Simulation summary

HfAlYN2 in C2/m by optB86b-vdW (remark: doubtful: it includes the strain energy of another functional's geometry) -> mixing enthalpy with respect to R-3m Al2HfN2 and R-3m Y2HfN2 -56.64 meV per atom
Hf2AlY3N4 in Cm by HSEsol (remark: doubtful: it includes the strain energy of another functional's geometry) -> mixing enthalpy with respect to R-3m Al2HfN2 and R-3m Y2HfN2 25.61 meV per atom